Simulation summary

MgCdZn4Se2Te4 (C222, no. 21), under +1.2% shear between [100] and [010]
functional: DFT-PBEsol
remark: doubtful
static dielectric constant κ: 11